{"formula": "gaseous PbF", "case": "name: lead monofluoride", "xc": "ωB97M-V//ωB97X-D3(BJ)", "Pb 6p share of the extra electron's orbital in the relaxed anion [%]": 95, "root-mean-square radius of the extra electron's orbital in the relaxed anion [Å]": 2.2}
{"formula": "gaseous PbCl2", "case": "name: lead dichloride", "xc": "ωB97M-V//ωB97X-D3(BJ)", "Pb 6p share of the extra electron's orbital in the relaxed anion [%]": 88, "Cl 3p share of the extra electron's orbital in the relaxed anion [%]": 9, "root-mean-square radius of the extra electron's orbital in the relaxed anion [Å]": 2.1}
{"formula": "gaseous PbS", "case": "name: lead monosulfide", "xc": "ωB97M-V//ωB97X-D3(BJ)", "Pb 6p share of the extra electron's orbital in the relaxed anion [%]": 78, "S 3p share of the extra electron's orbital in the relaxed anion [%]": 18, "root-mean-square radius of the extra electron's orbital in the relaxed anion [Å]": 2.4}